formula; case; method; remark; electron barrier Φe at the interface with negative bound polarization charge [eV]; electron Schottky barrier height with polarization pointing toward the interface [eV]; Schottky barrier for holes ΦBp (P away from the contact) [eV]; depth of the valence-band maximum below the electrode Fermi level (P toward the interface) [eV]
zero-bias MIM junction of FE Hf0.5Zr0.5O2(001) (Pca2_1) with W(110) on both sides; thickness 8 cation layers, ordered alloy, in-plane biaxial strain +2%, bcc-W strained to the film's lattice, single domain, abrupt interfaces, cubic fluorite as the polarization reference; PBEsol on r2SCAN+rVV10 geometries; the same calculation in HSE06 missed its lab check; 1.28; 1.60; 2.71; 2.39
zero-bias MIM junction of FE Hf0.5Zr0.5O2(111) (Pca2_1) with Ru(0001) on both sides; 6 cation monolayers, chemically ordered, hcp Ru epitaxially strained to the film, sharp interfaces, monodomain, P referenced to Fm-3m fluorite, 1/2 ML N added at the top interface (1 ML = one per outermost cation), P pointing up; PBEsol on r2SCAN+rVV10 geometries; the same calculation in HSE06 missed its lab check; 1.60; 1.88; 2.42; 2.14
tetragonal-phase (P4mm) BaTiO3(001) with RuO2-terminated SrRuO3(001) top and bottom contacts shorted together; 17 cation layers, BaO-terminated, -2% biaxial strain, cubic perovskite SrRuO3 strained to match the film, abrupt interfaces, single domain; LDA on r2SCAN+rVV10 geometries; "the same calculation in HSE06 missed its lab check; sensitive to spin; carriers spilled into the film in r2SCAN+rVV10, so barriers and fields reflect a pinned band edge, not the interface"; 0.93; -0.24; 0.87; 2.03
a shorted capacitor of polar (Pca21) Hf0.5Zr0.5O2 (001) between Mo(110) electrodes; 8 cation planes thick, ordered alloy, bcc Mo strained to fit the film, abrupt single-domain model, polarization counted from cubic fluorite, with 1 O removed for each outermost cation at its top interface, polarized toward the top interface; PBEsol on r2SCAN+rVV10 geometries; the same calculation in HSE06 missed its lab check; 1.22; 0.35; 2.78; 3.65